Calculations on substitutional copper on the tungsten site in D019 WIr3 (1 in 6) with HSE06 yield an energy of substitution of 1.31 eV.

With r2SCAN, we obtain for substitutional indium on the palladium site (11-fold site) in Pd2Ge in P31m (1 in 18) a lattice parameter a of 6.858 angstrom, a c-axis lattice parameter of 3.372 angstrom, a mean dopant–neighbour distance over the 11 closest atoms of 2.859 angstrom and a change in cell volume per atom of 1.584 %.

Calculations on the (100) face of VWRu in P4/nmm (4.5 Å film) with optB88-vdW yield a total magnetic moment per atom of 0.17 Bohr magnetons per atom.

With r2SCAN+D4, we obtain for CrVO4-type AlPO4 a calculated largest gap near E_F of 6.202 eV and a calculated gap between the highest occupied and lowest unoccupied levels of 6.202 eV. Experiment gives AlPO4 (phase not stated) an optical gap of 8.1 eV.

With r2SCAN, we obtain for a neutral F interstitial in SnSi7 in P21/m (32-atom cell) a N(E) within ~0.4 eV of E_F of 0.063 states/eV per atom.

With r2SCAN, we obtain for substitutional hafnium on the scandium site in ScCuZrSe4 in Imma (1 in 4) an energy of substitution of 0.93 eV.

With PBEsol, we obtain for InB4Sb5 in Cm a N(E) within ~0.4 eV of E_F of 0.147 states/eV per atom.

With r2SCAN, we obtain for AgZn2AlSe4 in I-42m a volume of 23.7 Å³/atom.

Calculations on a neutral hafnium vacancy defect in HfFe4Pd in F-43m (24-atom cell, from the pure elements) with PBEsol yield a formation energy E_f of 4.92 eV.

With PBEsol, we obtain for the (101) face of Ca3MgAg2 in P4/mmm (10.4 Å film) a N(E) within ~0.2 eV of E_F of 0.784 states/eV per atom.

With r2SCAN+rVV10, we obtain for a neutral selenium vacancy defect (next to 1 La, 2 Sc and 3 Tl) in LaScTl2Se4 in P2/m (32-atom cell, from the pure elements) a formation energy E_f of 3.89 eV.

With mBEEF, we obtain for substitutional lead on the antimony site in Sc4CuC2Sb in P-6m2 (1 in 4) (remark: doubtful: the cells may differ in a second way, such as a distortion that only some of them made, so their differences needn't come from the stated change) a N(E) within ~0.4 eV of E_F of 0.474 states/eV per atom.

Calculations on a (110) film of TiMoC (about 8 Å thick, with Hf for the outermost Ti) with PBEsol yield a ⟨d_NN⟩ of 2.053 angstrom, a geometric thickness (center to center of the outermost atoms) of 6.294 angstrom and a shortest interatomic distance between a substituted site and the remainder of the film of 2.117 angstrom.

Calculations on the (100) face of MgCd2S3 in Cmc21 (6.1 Å film) with HSEsol+SOC (remark: doubtful: it includes the strain energy of another functional's geometry) yield an E_surf of 0.48 J/m².

With HSE12s, we obtain for substitutional cadmium on the aluminum site in Cr3Si-type Nb3Al (12.5% Cd) a N(E) within ~0.4 eV of E_F of 0.999 states/eV per atom.

Calculations on Ta3MoAs3P in Cm with PET-MAD-S 1.6 (machine-learned potential) yield a bulk elastic modulus of 167 GPa.